At the DFT-r2SCAN level, zirconium mononitride (Fm-3m, cubic) (under equibiaxial tensile strain in the (100) plane, relaxed along the normal) shows a M_biaxial (small-strain limit) of 609 GPa.

At the DFT-r2SCAN level, aluminum arsenide (F-43m, cubic) (under equibiaxial tensile strain in the (100) plane, relaxed along the normal) shows a M_biaxial (small-strain limit) of 120 GPa.